DFT results

Within the Boltzmann equation for a metal (on r2SCAN's electron-phonon coupling, with PBEsol's spin-orbit correction), BaPtSb (P-6m2) is found to have an electron λ_mfp (300 K, r2SCAN, any SOC correction applied) of 4.2 nm, a phonon-limited electrical resistivity at 300 K (r2SCAN, including any spin-orbit correction) of 43.98 μΩ·cm, a r2SCAN resistivity of a square wire of width 8 nm at 300 K, including any spin-orbit correction of 41.1 μΩ·cm, a Drude relaxation time at 300 K (r2SCAN, with any spin-orbit correction) of 6.1 fs, a resistivity anisotropy ρ_max/ρ_min of 11.99 and a smallest principal value of the phonon-limited resistivity tensor at 300 K of 30.54 μΩ·cm. Within the Boltzmann equation for a metal (on r2SCAN's electron-phonon coupling, with PBEsol's spin-orbit correction), Au2CaSi2 (I4/mmm) is found to have an electron λ_mfp (300 K, r2SCAN, any SOC correction applied) of 10.8 nm, a resistivity due to electron-phonon scattering at 300 K of 14.65 μΩ·cm, a r2SCAN resistivity of a square wire of width 8 nm at 300 K, including any spin-orbit correction of 27.9 μΩ·cm, a Drude relaxation time at 300 K (r2SCAN, with any spin-orbit correction) of 10.9 fs, a r2SCAN electrical resistivity anisotropy ratio (max/min, including any SOC correction) of 1.48 and a phonon-limited resistivity at 300 K along the most conductive direction (r2SCAN, with any spin-orbit correction) of 11.47 μΩ·cm.